HSE06 + SOC gives conduction electrons in high-pressure orthorhombic FeP4 a thermoelectric power at 600 K and a carrier density of 1e+18 cm⁻³ of -632 μV K⁻¹, a thermoelectric power at 600 K and a carrier density of 1e+19 cm⁻³ of -435 μV K⁻¹, a thermoelectric power at 600 K and a carrier density of 1e+20 cm⁻³ of -252 μV K⁻¹ and a thermoelectric power at 600 K and a carrier density of 1e+21 cm⁻³ of -125 μV K⁻¹.